Computed values

With HSE06 hybrid DFT, we obtain for a Si dangling bond (backed by two N and one O) near the interface of Si4O5N2 on Si(001) (4.1 Å into the amorphous Si4O5N2 from interface 1) (remark: one site in one model; one charge is only metastable; this method missed its lab check) a +1/0 CTL with respect to the VBM of Si of -0.12 eV and a 0/-1 CTL with respect to the VBM of Si of 1.31 eV.